Computed values

CHGNet 0.3.0 (machine-learned potential) run on rock salt AlAs (Fm-3m) finished: energy relative to the zinc blende structure = 198.3 meV/atom
r2SCAN+rVV10 run on zinc oxide (ZnO) (P63/mmc) finished: energy relative to the zinc blende structure = 296.2 meV/atom